First-principles data

## AlGa5N6(10-10) slab in No. 157, slab thickness = 4.8 Å
vdW-DF-C09 results
ionization energy: 5.61 eV

## Al2GaAsSb2 in No. 44
PET-MAD-S 1.6 (machine-learned potential) results
volume: 27.1 Å³ per atom

## Al4CuRu(101) slab in No. 123, slab thickness = 10.0 Å
DFT (LDA) results
work function: 4.29 eV

## Al7Au3Lu in No. 167, Li incorporated on the Au sublattice (Li_{Au}), substitution level 1/12
DFT (r2SCAN) results
density of states within about 0.4 eV of the Fermi level: 0.183 states/eV per atom

## LaSi2TaO8(100) slab in No. 119, slab thickness = 3.4 Å
DFT-PBE results
remark: doubtful: it includes the strain energy of another functional's geometry
surface energy: 0.76 J/m²

## SnGeSeTe(11-20) slab in No. 160, slab thickness = 4.2 Å
HSE06@PBE results
calculated band gap: 1.53 eV

## LiAlO2 in P41212, (001) surface, 4.7 Å film
revTPSS results
remark: doubtful: it includes the strain energy of another functional's geometry
surface energy: 1.67 J/m²

## TiNbO4(100) slab in No. 65, slab thickness = 10.0 Å
DFT-PBE results
mean distance to the nearest neighbour: 1.932 Å
distance between the film's outermost nuclei: 9.184 Å
shortest distance between two atoms: 1.829 Å

## TiCuAl2 in P4/mmm, (110) surface, 8.1 Å film
rev-vdW-DF2 results
remark: doubtful: it includes the strain energy of another functional's geometry
surface energy: 1.55 J/m²

## β-InSe, isolated sheet, 1-layer slab
PBE+D3(BJ) results
mean distance to the nearest neighbour: 2.663 Å
height between the outermost atoms: 5.390 Å
lattice constant a: 4.027 Å

## SnSc2O5, (001)-oriented film, thickness: approx. 10 Å, indexing: ordered cell, substitution: Se for outermost O
DFT-PBEsol results
remark: doubtful
work function: 5.43 eV

## Al2GaAs3 in No. 44, neutral missing Al atom (V_{Al}), supercell of 30 atoms
DFT-PBEsol results
calculated widest gap near the Fermi level: 1.141 eV
calculated gap between filled and empty levels: 0.000 eV

## ZrHfAl4C5 in No. 160, neutral missing C atom (V_{C}) (site 1 of 5), supercell of 33 atoms
DFT-PBEsol results
mean outward shift of the defect site's first shell of neighbours: 0.132 Å
largest shift of a host atom: 0.155 Å

## β-BeO(001) slab, slab thickness = 8.1 Å
HSEsol results
electron affinity: 1.28 eV
measured: BeO (P63mc): electron affinity = 1.5 eV

## Pb2ScNbO6 in Amm2, neutral Cu interstitial, 30-atom cell, from the pure elements
DFT-PBE results
remark: doubtful: it includes the strain energy of another functional's geometry
formation energy: 3.33 eV

## Sb8Se5STe6 in No. 1
PBE+D3(BJ) results
energy of mixing from Sb4S3Te3 and Sb4Se3Te3 in the P1 structure: 0.388 meV/atom

## Sc3Y2N5(100) slab in No. 12, slab thickness = 9.5 Å
DFT-PBE results
calculated band gap: 0.00 eV

## PtPdZn2 in Cmcm, (001) surface, 6.1 Å film
PET-OMAD-S (machine-learned potential) results
surface energy: 1.55 J/m²

## Pb2SeS in No. 123
hybrid DFT (HSE06) results
remark: doubtful: it includes the strain energy of another functional's geometry
energy of mixing from PbS and PbSe in the Fm-3m structure: 12.40 meV/atom

## NaRbH2O2 in No. 6
PBE+D4 results
calculated widest gap near the Fermi level: 2.597 eV
calculated gap between filled and empty levels: 2.597 eV

## Al2Ga2Se3S3 in No. 8
DFT-PBE results
remark: doubtful: it includes the strain energy of another functional's geometry
energy of mixing from GaAlS3 and GaAlSe3 in the Cm structure: 9.460 meV/atom

## Mg2AsI(11-20) slab in No. 160, slab thickness = 8.8 Å
DFT-PBE results
electron affinity: 3.74 eV

## TiCsBr3 in No. 194
optB88-vdW results
largest spin moment on one atom: 1.205 μB

## Gd8O8Se3S in No. 164
DFT-PBE results
largest spin moment on one atom: 6.771 μB
energy of mixing from Gd2O2Se and Gd2O2S in the P-3m1 structure: 3.461 meV/atom

## Li3NaH8N4 in No. 82, neutral missing H atom (V_{H}) (site 2 of 2), supercell of 32 atoms
DFT-PBEsol results
calculated widest gap near the Fermi level: 1.654 eV
calculated gap between filled and empty levels: 0.627 eV

## AlScY2N4 in No. 160
DFT-PBE results
remark: doubtful: the gap is so narrow that the bands may be inverted
electron effective mass: 0.25 electron masses

## Cu2BaAs2 in No. 139, Pd incorporated on the Cu sublattice (Pd_{Cu}), substitution level 1/10
DFT-PBEsol results
density of states within about 0.4 eV of the Fermi level: 0.438 states/eV per atom

## MoW2N3 in No. 187, neutral missing N atom (V_{N}) (next to 3 Mo and 3 W), pure-element reservoirs, 24-atom supercell
DFT (r2SCAN) results
formation energy: 0.24 eV

## L12 Au3Pd in No. 221
DFT-PBE results
density of states within about 0.4 eV of the Fermi level: 0.391 states/eV per atom

## InN(11-20) slab, slab thickness = 7.1 Å
DFT-PBEsol results
remark: doubtful: it includes the strain energy of another functional's geometry
surface energy: 1.38 J/m²

## LaB4C2 in No. 38, Ce incorporated on the La sublattice (Ce_{La}), substitution level 1/4
DFT-PBE results
substitution energy: 0.27 eV

## KCl, (110)-oriented film, roughly 8 Å in thickness, outermost K sites occupied by Rb
hybrid DFT (HSE06) results
ionization energy: 6.16 eV